C8H7BrO2 (P-1, #2), at 4 GPa
functional: r²SCAN+D3(BJ)
largest C–ligand distance in the first coordination shell: 1.458 Å
volumetric change: -16.51 %

Zr3PbC (Cmcm, #63)
functional: r2SCAN meta-GGA
largest C–ligand distance in the first coordination shell: 2.345 Å